Computed values

DFT-r2SCAN gives the (100) surface of Ga3RhO6 in P21/m a ΔE_ads (molecularly adsorbed H₂O, this calculation's functional) of -1.28 eV.